Compound; Symmetry; System; lab value; Method; Remark; Result
ZnTe; F-43m; -; formation enthalpy = -30 kcal/mol (298 K); DFT (PBE); -; enthalpy of formation -0.5 eV atom⁻¹
GaBPAs; R3m; -; -; DFT-LDA; -; average DOS within approximately ±0.4 eV of the Fermi level 0.102 states/eV per atom
ordered Ba0.5Sr0.5PtAs; #164; v_Pt⁰, 24-atom simulation cell, with respect to the elemental phases; -; MACE-MPA-0 (machine-learned potential); -; formation energy 1.1 eV
tantalum mononitride (10-10) surface; #194; 5.0 Å thick; -; DFT (PBEsol); -; average DOS within approximately ±0.2 eV of the Fermi level 0.541 states/eV per atom
ferrous sulfide; #129; -; FeS (pyrrhotite-α): formation enthalpy = -100 kJ/mol (298 K); SevenNet-l3i5 (machine-learned potential); doubtful: it includes the strain energy of another functional's geometry; enthalpy of formation -0.5 eV atom⁻¹
Si4CGe3; #38; v_C⁰, 32-site supercell; -; DFT (PBE); -; average DOS within approximately ±0.4 eV of the Fermi level 0.245 states/eV per atom
rock-salt lead(II) selenide; -; v_Pb⁰, 32-site supercell; -; DFT (PBE); -; "net spin magnetization integrated over the cell 0.022 μ_B; largest local magnetic moment (spin contribution) 0.001 μ_B"
CrB; Cmcm; (001) surface, 21.7 Å film; -; DFT (PBEsol); -; surface energy γ 4.3 J/m²
aluminum nitride; -; S_N, 1 out of 18; -; DFT-LDA; -; substitutional energy 4.8 eV
rock-salt GaN; Fm-3m; (001) surface, 12.7 Å film; bulk GaN (2H, P63mc): band gap = 3.4 eV; HSE06@PBE; -; calculated lowest direct bandgap 2.743 eV
SnZnSe2; R3m; sheet, 3 layers; -; PBE+D3(BJ); -; cleavage energy 0.4 J/m²
InGa5N6; P3m1; C substituting for N (site 1 of 6), 1 in 18; -; PBEsol+D3(BJ); -; "calculated largest spacing between adjacent energy levels near the Fermi level 0.636 eV; calculated E_LUMO − E_HOMO 0.000 eV"
ordered ZnS0.5Se0.5 (10-10) surface; #186; 6.7 Å thick; -; DFT-LDA; -; electron affinity (EA) 4.0 eV
ordered In0.25Ga0.5Al0.25As; #8; -; -; r2SCAN meta-GGA; -; average distance from As to its 4 nearest neighbors 2.504 Å
NiVSi (110) surface; #216; 7.7 Å thick; -; DFT (PBE); -; total magnetic moment per atom 0.0 Bohr magnetons per atom
ordered Ge1.5Si1.5N4; #9; -; -; DFT (PBE); -; "unit-cell edge length a 8.079 Å; unit-cell edge length b 13.93 Å; length of lattice vector c 5.825 Å; interaxial angle β in the conventional cell 90.63 degrees"
Ti3Sr2BaO9; #164; v_O⁰ (site 1 of 2), 30-atom simulation cell, with respect to the elemental phases; -; SevenNet-l3i5 (machine-learned potential); -; formation energy 4.9 eV
ZrSrO2; #160; -; -; DFT (PBEsol); doubtful: the gap is so narrow that the bands may be inverted; m_e* 1.10 m_0
CuCaP; #194; Hg_Cu, 1 out of 8; -; vdW-DF2; -; average DOS within approximately ±0.4 eV of the Fermi level 0.285 states/eV per atom
WSTe; -; S_Te⁰ in a sheet, 36-site supercell; -; HSE06@PBE; doubtful; valence band maximum below the vacuum level 4.6 eV
2H-WS2; P63/mmc; sheet, 3 layers; -; PET-OMAD-S+D3(BJ) (machine-learned potential); -; cleavage energy 1.0 J/m²
Sr2HfRuO6; I4/m; (100) surface, 8.4 Å film; -; DFT (PBEsol); -; "average DOS within approximately ±0.2 eV of the Fermi level 0.202 states/eV per atom; spin polarization ratio near the Fermi energy -92.90 %; largest local magnetic moment (spin contribution) 1.004 μ_B"
zirconium; -; (0001) slab, thickness ~8 Å, Nb replacing the outermost Zr atoms; -; DFT (PBE); -; calculated band gap 0.0 eV
GeSi2N4; #160; C_N (site 3 of 4), 1 out of 16; -; r2SCANh; -; "calculated largest spacing between adjacent energy levels near the Fermi level 1.814 eV; calculated E_LUMO − E_HOMO 0.000 eV; net spin magnetization integrated over the cell 1 μ_B; largest local magnetic moment (spin contribution) 0.358 μ_B"